gaseous ZrF2(OH), name: difluoro(hydroxo)zirconium by ωB97X-D3(BJ) → net Hirshfeld charge on the Zr atom 0.79 e, charge on each fluorine atom by Hirshfeld partitioning -0.30 e, Hirshfeld charge on the hydroxyl group -0.20 e, spin population (Hirshfeld) of the zirconium atom 0.97, Hirshfeld ρ_s per F atom 0.01, Hirshfeld spin population on the hydroxo ligand 0.01
Sc-terminated ScSi(010) with one Si atom 0.4 Å below the surface replaced by Zn, axes c < a < b by rev-vdW-DF2 (remark: this method missed its lab check on pure metals; reference state: run without spin, though it may be magnetic) → segregation energy E_seg with respect to the same type of site at a depth of 5.4 Å (negative if this site is favoured) -0.30 eV
single Zn-for-Si substitution in the terminating Si plane of PtSi(011), c > a > b cell setting by rev-vdW-DF2 (remark: this method missed its lab check on pure metals) → E_f(Zn_Si) with respect to solid Zn and Si -0.13 eV, segregation energy E_seg with respect to the same type of site at a depth of 5.1 Å (negative if this site is favoured) -0.05 eV
clean W(110), reaction WOCl4 → WOCl3* + Cl* at a full inhibitor layer of butanethiol (bound by BuSH → C4H9* + S* + ½ H2; 2.7 per nm²), 1.48 nm² surface unit cell by r²SCAN+rVV10 (remark: not checked against measurements; an unconfirmed saddle; the adsorbed precursor is ionized, so this holds only at about one per cell; the inhibitors move aside, over an unknown barrier; the top may be a constrained point on the way into the layer) → energy barrier with respect to the adsorbed state 0.76 eV
the reaction SiCl2* → SiCl* + Cl* on Ir(111) by harmonic transition-state theory on RPBE//rev-vdW-DF2 → log10 of the rate constant of the forward reaction in s⁻¹ at 200 °C 10.5, log10 of the rate constant of the forward reaction in s⁻¹ at 300 °C 10.9, log10 of the rate constant of the forward reaction in s⁻¹ at 400 °C 11.2, log10(k_rev/s⁻¹) at 300 °C, per site at unit coverages 9.7, log10 of the reactive sticking coefficient at 300 °C 0.0
the gas-phase reaction MoOF4 + Si(OH)(OSiH3)3 → MoO(OSi(OSiH3)3)F3 + HF, second reactant: a molecular model of a lone silanol; surface modeled: silica by PBE0-D3(BJ)//ωB97X-D3(BJ) (remark: not checked against measurements; the new group bends back onto the metal, which a surface may not allow) → 298 K reaction enthalpy -12.5 kJ/mol
the reaction C2H5* → C2H4* + H* on Rh(211) by rev-vdW-DF2 → r(C···H) of the scissile bond in the transition structure 1.43 Å, rigid-slab imaginary frequency at the first-order saddle point, given as a positive number 722 cm⁻¹, net adsorbate charge at the transition state from Bader analysis -0.08 e, ZPE correction to E_a,fwd -0.11 eV
aqueous cleavage of the Sn-O bond of Sn(OH)3-OGa(OH)2(H2O) (a cluster model of an oxide of In, Ga, Zn or Sn, such as IGZO or ITO) by acid hydrolysis with H3O⁺, extra explicit H2O: 3, etchant: 1 mol/L, reaction type: hydrolysis by r²SCAN-D4/SMD//B3LYP-D4 (remark: this method missed its lab check; includes the metal's uptake of water; the metal may hold too few waters; forms with a further bridge, which can be much lower, were left out) → reactant-complex free energy at 25 °C, referenced to the free reactants -74.4 kJ/mol, Gibbs energy of the transition state relative to the separated reactants (Sn-O breaks and H transfer, 25 °C) -33.7 kJ/mol, product-complex free energy at 25 °C, referenced to the free reactants -66.7 kJ/mol
Cd3In (Pm-3m) by PBEsol + Boltzmann transport (remark: the same calculation in r2SCAN missed its lab check; the lattice has imaginary phonons at 295 K in one or more functionals) → phonon-limited electrical resistivity at 295 K 7.87 μΩ-cm, phonon-limited electrical resistivity at 373 K 9.99 μΩ-cm, phonon-limited electrical resistivity at 673 K 18.2 μΩ-cm
gaseous LiH⁺, doublet, in loosely held pieces, cation of: lithium hydride by ωB97X-D3(BJ) → net Hirshfeld charge on the Li atom 0.87 e, net Hirshfeld charge on the H atom 0.13 e, spin population (Hirshfeld) of the lithium atom 0.13, spin population (Hirshfeld) of the hydrogen atom 0.87
non-crystalline InGaZnO4, Ga atom (bonded to 4 O; 3.71 Å from the defect) at an O vacancy (charge +2; the missing O was bonded to 1 In, 1 Ga and 1 Zn; nearest metals Ga at 2.1 Å, Zn at 2.1 Å, In at 2.5 Å, Ga at 3.0 Å and Zn at 3.4 Å) by HSE06 on r²SCAN geometries (remark: such values missed their lab check; a learned potential made the glass) → ⁷¹Ga quadrupolar coupling constant C_Q 18.2 MHz
aqueous-phase Si–H scission of SiH3-H by HF, associative attack at 1 molar etchant, with 3 more water molecules included explicitly by ωB97M-V/SMD//B3LYP-D4 (remark: this method missed its lab check; the change with temperature is unreliable) → ΔG‡ at 80 °C (maximum rise in G from the reactants or any prior minimum) 91.1 kJ/mol, log10(k_Eyring/s⁻¹) per bond at 80 °C with 1 mol/L etchant -0.6
substitutional Cl at a site 3.0 Å below the Mo(100) surface by r²SCAN+rVV10 on rescaled rev-vdW-DF2 geometries (remark: the same calculation in rev-vdW-DF2 missed its lab check on pure metals) → incorporation energy of Cl in place of Mo (Cl supplied by gaseous HCl minus ½ H2, displaced atom going to crystalline Mo) 3.77 eV, segregation energy E_seg with respect to the same type of site at a depth of 4.6 Å (negative if this site is favoured) -0.72 eV
SiH3CH3(ads) → CH3(ads) + SiH3(ads) on ZrSi2(021) (Si termination, axis order c < a < b) by RPBE//rev-vdW-DF2 (remark: the reactant is unbound in this method, so this means little) → forward barrier E_a,fwd, referenced to the adsorbed reactant 1.09 eV
gas-phase dissociative electron attachment e⁻ + Ta(O)Me2 → TaMe2⁻ + O by r²SCAN-D4//ωB97X-D3(BJ) (remark: not checked against measurements; a ground state's spin is unsure) → thermochemical threshold at 0 K 8.13 eV
diamond-cubic Ge (Fd-3m), C on Ge's site next to interstitial F, in its lowest form at each charge by HSE06 → (+/−) level relative to the valence band maximum 0.27 eV, pressure coefficient of the (+1/-1) charge transition level with respect to the valence band edge -31 meV/GPa, pressure coefficient of the depth of the (+1/-1) charge transition level below the conduction band edge 83 meV/GPa
amorphous indium gallium zinc oxide with an atomic ratio of In:Ga:Zn = 5:1:6, O atom (neighbours Zn at 2.00 Å (which has 4 O), In at 2.08 Å (5 O), Zn at 2.10 Å (4 O), In at 2.13 Å (6 O); 3.52 Å from the defect) at interstitial H (charge -1; as H on metal; nearest metals Zn at 1.7 Å, In at 2.0 Å, In at 2.6 Å, Zn at 3.0 Å and Ga at 3.1 Å) by r²SCAN ΔSCF (remark: not checked against measurements; a learned potential made the glass; usually not the lowest form at this charge; without the cell's charged background, about 0.2 eV higher per unit of positive charge) → O 1s core-level binding energy shift relative to the O average in the defect-free film 0.26 eV
tetragonal (P42/nmc) HfO2 with Y on 12.5% of the cation sites and F on 6.25% of the anion sites, stress-free, one quasi-random Hf28Y4O60F4 cell by r²SCAN+rVV10 (remark: not checked against measurements; the tetragonal cell is distorted, and is tetragonal only on average) → VRH bulk modulus 194 GPa, Hill average of the shear modulus, μ_H 71 GPa
gaseous ZnH(tBu)⁻, doublet, anion of: (tert-butyl)hydridozinc by ωB97X-D3(BJ) (remark: the ion is at best metastable) → E_ZPE 3.374 eV
5-layer stack of BN in Ab Ca Ac Ba Ab stacking, stacking order: bottom → top, anions: uppercase by r²SCAN+rVV10 (remark: not checked against measurements) → E_CBM(M) − E_vac (top side) -1.348 eV, projected weight of the lowest-energy conduction band state on layer 1 from the bottom 12 %, projected weight of the lowest-energy conduction band state on layer 2 from the bottom 36 %, projected weight of the lowest-energy conduction band state on layer 3 from the bottom 34 %, projected weight of the lowest-energy conduction band state on layer 4 from the bottom 16 %, projected weight of the lowest-energy conduction band state on layer 5 from the bottom 3 %
Si(001)/SiO2 interface, model 4, Si dangling bond (backed by three Si, a centre of the Pb family) near the interface, 1.3 angstroms inside the silicon from interface 1 by TASK (remark: one site in one model; shallow levels aren't counted) → stable charge state at the Si VBM 0.00 e, stable charge state at the Si CBM -1 e
O in place of one Ru atom in the top plane of the stepped Ru(10-15) surface, O relaxes off the site by BEEF-vdW on rescaled rev-vdW-DF2 geometries (remark: the same calculation in rev-vdW-DF2 missed its lab check on pure metals) → incorporation energy of O in place of Ru (vs. gaseous H2O less H2 for O, crystalline Ru for the removed atom) 0.24 eV, segregation energy E_seg with respect to the same type of site at a depth of 3.9 Å (negative if this site is favoured) -3.48 eV
O interstitial near the interfaces of a HfO2/SiO2/Si(001) gate stack, 1.4 Å into the amorphous SiO2 from interface 1, the upper (001) face of Si against SiO2, bonded to 2 Si at charge 0 by HSE06 (remark: one site in one model; the defect moves or rebonds away from this site) → integrated spin density in charge state 0 0.00 μ_B, d_min of the O atom (bond to Si, q = 0) 1.609 Å, IAO charge of the O atom, charge state 0 -0.91 e
GaN, complex of silicon replacing gallium and a hydrogen interstitial defect, most stable configuration of each charge state by r²SCAN (remark: the pair may not be bound; not checked against measurements) → relaxation volume ΔV_rel of the +2 charge state, Fermi energy at the valence band edge 3.2 Å3, relaxation volume in charge state +2 with the Fermi level at the conduction band minimum 14.6 Å3, biaxial strain coefficient of the formation energy ((001) plane, tensile strain positive) in charge state +2, Fermi energy at the valence-band maximum -78 meV/%, strain derivative of the defect formation energy for uniaxial stress along [100] (tensile strain positive), charge state +2, E_F at the VBM, minimum over defect orientations -29 meV/%, upper limit over orientations of the formation energy vs. tensile strain slope, uniaxial stress along [100], charge +2, Fermi energy at the valence band edge -22 meV/%
InN (P6_3mc), c-type threading dislocation, Burgers vector [0001], line along [0001], core structure: double 6 ring, with its middle columns unbonded, dipole array with cores 21 Å apart by r²SCAN (remark: this method missed its lab check; the cell has little or no gap, so it may not be converged) → core energy relative to the lowest-energy core structure in r2SCAN 0.430 eV/Å
amorphous In-Ga-Zn oxide (In:Ga:Zn = 3:1:2), In atom (with a share of the trapped electrons; neighbours O at 2.14, 2.18, 2.22, 2.23 and 2.40 Å; nearest metal Ga at 3.06 Å; 1.94 Å from the defect) at an O vacancy (charge 0; the missing O was bonded to 2 In, 1 Ga and 1 Zn; nearest metals Ga at 1.5 Å, In at 1.9 Å, Zn at 2.0 Å, In at 2.6 Å and Ga at 3.0 Å) by LAK on r²SCAN geometries (remark: such values missed their lab check, which had only other elements; a learned potential made the glass) → ¹¹⁵In quadrupolar coupling constant C_Q 152 MHz, η_Q 0.17
Br-adsorbed Al(111) (θ = 4.8 Br/nm², initially adsorbate-free surface), removal of one surface atom as AlBr(g), surface unit cell of 0.83 nm² by RPBE//r²SCAN+rVV10 (remark: not checked against measurements; a rebuilt layer, which a real surface needn't reach; an upper bound) → energy required for removal at the least strongly held site found, any ligands being taken from the surface 1.53 eV
3C-SiC (F-43m), Li on Si's site, neutral, 3 unpaired electrons, 1e20 defects/cm³ by r²SCAN + T-matrix and Boltzmann transport (remark: this method missed its lab check; leaves out scattering by the defect's spin or reorientation; may not be converged in the phonon mesh; the change in the bonds probably reaches beyond the atoms calculated) → κ_L reduction at room temperature 54 %, 1/κ_defective − 1/κ_pristine at room temperature 2.3 m K/kW
gaseous GeMe2(NMe2)2 by PBE0-D3(BJ) → d(Ge-C), centre to ligand 1.948 Å, d(Ge-N), centre to ligand 1.839 Å, IAO net atomic charge on the central germanium atom 1.19 e, q_Bader(Ge), central atom 1.90 e
amorphous Ta2O5, one N2 molecule, at one cell's lowest site, centred 3.24 Å from the nearest atom of the undisturbed glass, closest contact N to O 2.96 Å by PBE0-D3(BJ) on r²SCAN+rVV10 geometries (remark: not checked against measurements; a learned potential made the glass) → solution energy (relative to the free gas, negative if bound) -0.35 eV
Al7BN8 (Cm), arsenic replacing aluminum, ordered alloy, 4-fold N-coordinated 4b site, mean host bond length 1.90 Å, optimal growth conditions for incorporation on this site, μ(As) = 0 eV and μ(Al) = -2.23 eV with respect to the elements by r²SCAN with HSE06 band edges (remark: the host itself is unstable; the chemical potentials are unsure; not checked against measurements) → defect formation energy at the valence band maximum (q = +2) -2.62 eV, defect formation energy at the valence band maximum (q = +1) 0.84 eV, defect formation energy at the valence band maximum (q = 0) 3.72 eV, defect formation energy at the valence band maximum (q = -1) 8.14 eV, defect formation energy at the valence band maximum (q = -2) 12.32 eV, E_form (E_F at midgap) 2.47 eV
isolated slab with 6 metal-atom layers built from bulk P21/c HfO2 in the (-111) orientation, bare, doped with 1 Nb for Hf and 1 N for O per 44 Å² cell, dopants in the second cation layer by one-shot HSE06 on r²SCAN+rVV10 orbitals and geometries (remark: not checked against measurements; the k-mesh can miss a band edge) → IP (surface near the dopants) 7.62 eV, IP (far surface) 7.47 eV, EA (surface nearest the dopants) 3.06 eV, electron affinity χ on the far side of the film 2.91 eV, computed energy gap (counting any surface states) 4.6 eV